Calculated properties

CCSD(T)//ωB97X-D3(BJ) run on the gas-phase ion-pair formation e⁻ + SiH3(NH2) → SiH3⁺ + NH2⁻ + e⁻ (remark: not checked against measurements) finished: thermochemical threshold energy at 0 K = 11.71 eV
CCSD(T)//ωB97X-D3(BJ) run on gaseous Ta(NH2)3, name: triamidotantalum (remark: not checked against measurements) finished: vertical ionization energy = 5.92 eV, adiabatic ionization energy = 5.69 eV